Computed values

1. platinum adatom on free-standing single-layer 1T-PtS<sub>2</sub>: r²SCAN+rVV10 (remark: not checked against measurements) binding energy of the free neutral atom to the sheet (positive if bound) 3.55 eV
2. α-quartz germanium dioxide, O vacancy complexed with a Hf dopant on a Ge site, charge +1, spin 1/2, about C1 symmetry, nucleus: Ge with 4 O at 1.73 to 1.75 Å, 3.19 Å from the atom with the most spin: hybrid DFT (HSE06) (remark: this charge is never the stable one; the isotropic part lacks core polarization) smallest-magnitude principal value of the ⁷³Ge hyperfine tensor -23.3 MHz, intermediate-magnitude principal value of the ⁷³Ge hyperfine tensor -23.3 MHz, ⁷³Ge principal hyperfine coupling constant (largest in magnitude) -26.7 MHz
3. gas-phase dissociative electron attachment e⁻ + Ti(C5Me5)H3 → Ti(C5Me5)H2⁻ + H: ωB97M-V//ωB97X-D3(BJ) (remark: not checked against measurements) thermochemical threshold at 0 K 1.55 eV
4. monoclinic ZrO2 [P21/c], Ga on Zr's site next to N on O's site, charge +2, on the O site with 3 Zr at 2.05 to 2.16 Å, atom: Ga with 4 O at 1.89 to 1.99 Å and 1 N at 1.91 Å, part of the defect: DFT (r2SCAN) ground-state Bader charge of Ga 1.89 e
5. one H atom on freestanding h-BN monolayer with a 4-atom nanopore (one N and its 3 nearest neighbours missing), in its as-landed position: HSE06-D3(BJ) on r²SCAN+rVV10 geometries (remark: bonds of the sheet break open) total m<sub>spin</sub> 1 Bohr magnetons, calculated Γ-point energy gap E<sub>g</sub> in a supercell with 68 sheet atoms 2.08 eV
6. S-substituted ScSi(010) (Sc-terminated, one Sc → S, site depth 4.8 Å), setting with b > a > c, off-site relaxation of S: r²SCAN+rVV10 on rescaled rev-vdW-DF2 geometries (remark: the same calculation in rev-vdW-DF2 missed its lab check on pure metals) incorporation energy of S in place of Sc (vs. gaseous H<sub>2</sub>S less H<sub>2</sub> for S, crystalline Sc for the removed atom) 2.46 eV
7. BH adlayer on the Ir(100) surface, in-plane cell area 1.19 nm²: RPBE//rev-vdW-DF2 E<sub>f</sub> per adsorbate at 0.8 nm⁻² (average, referenced to BH<sub>3</sub>(g) and H<sub>2</sub>(g)) -2.34 eV, E<sub>f</sub> per adsorbate at 2.5 nm⁻² (average, referenced to BH<sub>3</sub>(g) and H<sub>2</sub>(g)) -2.35 eV, E<sub>f</sub> per adsorbate at 5.0 nm⁻² (average, referenced to BH<sub>3</sub>(g) and H<sub>2</sub>(g)) -2.35 eV, E<sub>f</sub> per adsorbate at 7.6 nm⁻² (average, referenced to BH<sub>3</sub>(g) and H<sub>2</sub>(g)) -2.26 eV, E<sub>f</sub> per adsorbate at 10.1 nm⁻² (average, referenced to BH<sub>3</sub>(g) and H<sub>2</sub>(g)) -2.09 eV, E<sub>f</sub> per adsorbate at 13.4 nm⁻² (average, referenced to BH<sub>3</sub>(g) and H<sub>2</sub>(g)) -1.94 eV
8. the gas-phase ligand exchange Ir(hfac)(CO)2 + SiH3N(CH3)2 → Ir(N(CH3)2)(CO)2 + SiH3OC(CF3)(CHC(CF3)(O)), hfac: hexafluoroacetylacetonate: ωB97M-V//ωB97X-D3(BJ) (remark: not checked against measurements) reaction enthalpy ΔH<sub>r</sub> (298 K) 125.9 kJ mol⁻¹, ΔG<sub>r</sub> at 1 bar and 100 °C 119.4 kJ mol⁻¹, ΔG<sub>r</sub> at 1 bar and 200 °C 117.8 kJ mol⁻¹, ΔG<sub>r</sub> at 1 bar and 300 °C 116.3 kJ mol⁻¹, ΔG<sub>r</sub> at 1 bar and 400 °C 114.7 kJ mol⁻¹
9. gaseous Mn(CF3)(CO)4, name: tetracarbonyl(trifluoromethyl)manganese: binary-encounter-Bethe (BEB) theory on G0W0 levels//ωB97X-D3(BJ) (remark: not checked against measurements) Maxwellian electron-impact ionization rate coefficient at T<sub>e</sub> = 2 eV 3.1e-16 m³/s, Maxwellian electron-impact ionization rate coefficient at T<sub>e</sub> = 3 eV 2.4e-15 m³/s, Maxwellian electron-impact ionization rate coefficient at T<sub>e</sub> = 5 eV 1.7e-14 m³/s, Maxwellian electron-impact ionization rate coefficient at T<sub>e</sub> = 10 eV 1e-13 m³/s
10. Pt [Fm-3m], Ca on Pt's site at the coherent twin boundary on (111): DFT (r2SCAN) (remark: not checked against measurements) segregation energy at the site closest to the fault plane (negative = bound) -0.064 eV, ΔE<sub>seg</sub> (most favorable site near the fault, negative = segregation favored) -0.153 eV
11. monoclinic HfO2 [P21/c], Mg on Hf's site next to Nb on Hf's site, charge 0, spin 1/2, about C1 symmetry: hybrid DFT (HSE06) (remark: this charge is never the stable one) total net spin on hafnium atoms -0.03 electrons, total net spin on magnesium atoms 0.00 electrons, total net spin on niobium atoms 0.00 electrons, total net spin on oxygen atoms 1.03 electrons
12. gaseous Si(OMe)2(dmae), name: (2-dimethylaminoethoxo)dimethoxosilicon: ωB97M-V//ωB97X-D3(BJ) (remark: not checked against measurements) adiabatic IE 3.75 eV
13. low-density amorphous InGaZnO<sub>4</sub> (5.53 g/cm³), O atom (bonded to 1 In, 1 Ga and 1 Zn; 2.59 Å from the defect) at an O vacancy holding one H (charge -1; as H on metal; the missing O was bonded to 1 Ga and 2 Zn; nearest metals Zn at 1.2 Å, Zn at 1.8 Å, Ga at 1.9 Å, Zn at 3.3 Å and Ga at 3.8 Å): HSE06 on r²SCAN geometries (remark: such values missed their lab check; a learned potential made the glass; it may ionize in a larger cell; metals trap two of the electrons, and in HSE06 such forms are almost never as stable as charge +1) C_Q (e²qQ/h) of ¹⁷O 5.00 MHz
14. osmium monosilicide [#221], free-standing 1.18 nm diameter [110] nanowire, 36 atoms per unit cell, composition Os<sub>18</sub>Si<sub>18</sub>, T = 300 K, transport along the wire axis: RPBE on rescaled r²SCAN geometries (remark: not checked against measurements; functionals differ widely on its moments; its moments gain little, and may vanish with more k-points) G<sub>ball</sub> 9.67 G₀, ballistic conductance per unit cross-sectional area 0.667 ×10¹⁵ S/m², per-area ballistic conductance ratio (G/A)/(G/A)_bulk 1.39, fraction of bulk conductivity at the same constant scattering time 0.405, majority-spin ballistic conductance fraction G<sub>maj</sub>/(G<sub>maj</sub> + G<sub>min</sub>) 50 %
15. amorphous In-Ga-Zn oxide (In:Ga:Zn = 1:4:1), O atom (bonded to 3 Ga; 2.85 Å from the defect) at an O vacancy holding two H (charge 0; as two H on metals; the missing O was bonded to 1 In, 1 Ga and 1 Zn; nearest metals Ga at 1.7 Å, Zn at 2.1 Å, In at 2.3 Å, Ga at 3.3 Å and Ga at 3.7 Å): HSE06 on r²SCAN geometries (remark: such values missed their lab check; a learned potential made the glass) C_Q (e²qQ/h) of ¹⁷O 4.69 MHz
16. Ni2Al3 [P-3m1], D513 structure, in tension along [10-10], other stresses relaxed: RPBE (remark: not checked against measurements) engineering strain corresponding to the ideal tensile strength 17.5 %
17. amorphous In-Ga-Zn-O (In:Ga:Zn = 5:1:3), Zn atom (neighbours O at 1.99, 2.07, 2.21 and 2.22 Å; H at 1.67 Å; nearest metal Zn at 3.06 Å; 1.67 Å from the defect) at an O vacancy holding one H (charge -1; as H on metal; the missing O was bonded to 2 In, 1 Ga and 1 Zn; nearest metals Ga at 1.8 Å, In at 2.1 Å, In at 2.2 Å, Zn at 2.2 Å and In at 3.5 Å): LAK ΔSCF on r²SCAN geometries (remark: not checked against measurements; a learned potential made the glass; it may ionize in a larger cell; metals trap two of the electrons, and in HSE06 such forms are almost never as stable as charge +1; without the cell's charged background, about 0.2 eV higher per unit of positive charge) Zn 2p BE shift vs. mean Zn BE of the defect-free film -0.33 eV
18. amorphous In-Ga-Zn-O (In:Ga:Zn = 1:2:1), O atom (bonded to 2 Ga and 1 Zn; 3.63 Å from the defect) at interstitial H (charge -1; as a hydroxyl; nearest metals In at 2.5 Å, Zn at 2.6 Å, In at 2.7 Å, In at 2.7 Å and Zn at 2.8 Å): LAK on r²SCAN geometries (remark: such values missed their lab check; a learned potential made the glass; it may ionize in a larger cell; metals trap two of the electrons, and in HSE06 such forms are almost never as stable as charge +1; includes a lasting rearrangement of the glass) C_Q (e²qQ/h) of ¹⁷O 4.70 MHz
19. Ir solute at the Σ17 (530)[001] symmetrical tilt GB in bcc Mo, solute on the Mo site 1.9 Å away from the interface plane, boundary area of 0.87 nm² per solute atom: DFT (r2SCAN) (remark: this method missed its lab check) segregation energy ΔE<sub>seg</sub> from a bulk Mo substitutional site (negative if bound) -0.71 eV
20. HfSiO4 [I41/amd], Zr on Si's site: DFT (r2SCAN) (remark: the spin is unsure; this charge state isn't settled) on-site magnetic moment of Zr in the +3 charge state, integrated over the PAW sphere -0.01 Bohr magnetons
21. amorphous In-Ga-Zn-O (In:Ga:Zn = 10:1:1), O atom (bonded to 4 In; 2.61 Å from the defect) at interstitial H (charge +1; as a hydroxyl; nearest metals In at 2.5 Å, In at 2.6 Å, In at 2.6 Å, In at 2.8 Å and In at 3.1 Å): DFT (r2SCAN) (remark: not checked against measurements; a learned potential made the glass; includes a lasting rearrangement of the glass; without the cell's charged background, about 0.2 eV higher per unit of positive charge; with the core hole its sign may differ) initial-state chemical shift of the O 1s binding energy from its mean in the defect-free film 0.22 eV, initial-state O 1s core-level shift (CLS) from the same atom's binding energy in the pristine structure -0.03 eV
22. α-cristobalite SiO2(101) with 4.9 single silanols per nm², band of the bend of CH bonded to two C and Ir (mixed with the twist of CH2 bonded to two C; the 3rd highest in wavenumber of 8 such; one mode per cell) at the reacting site after the step O-H* + Ir(EtCp)(cod) → O-Ir(cod)* + EtCpH (cod = 1,5-cyclooctadiene), 1.6 nm² cell: r²SCAN+rVV10 (remark: not checked against measurements; the product may have lower forms) IR intensity per cell with the field normal to the surface 2.4 km/mol
23. otherwise hydrogen-covered silicon (110) face, band of the Ge-H stretch of GeH2 bonded to Ge and Si (2 modes per cell) at the reacting site after the step Ge2H6(g) → Ge2H5* + H* (at two bonded surface atoms (bare Si and bare Si)), in-plane cell area of 1.3 nm²: r²SCAN+rVV10 (remark: the product may have lower forms) average length of the stretching bonds 1.532 Å, Cartesian IFC between the bonded atoms in the bond direction 15.5 eV/Å²
24. a parallel bilayer of CdI2-type CaCl2 in AbC CaB stacking, sites lettered from the bottom, anions in capitals: optB86b-vdW (remark: not checked against measurements) interlayer sliding energy measured from the AbC AbC registry 63.29 meV per unit cell, vertical distance between the nearest atomic planes of adjacent layers 3.647 Å